Computed values

compound; case; functional; remark; energy of the substituent replacing an adatom relative to layer 5 (negative if favourable) [eV]; segregation energy E(adatom-bearing top-layer site) − E(atomic layer 5) [eV]
clean GaAs(111)B-2×2; neutral O atom on As's site, 1.66 nm² cell; rev-vdW-DF2//r²SCAN+rVV10; "r2SCAN+rVV10 missed its lab check; includes a rearrangement of the surface; the dopant has lost some of that site's bonds"; 0.47; -0.25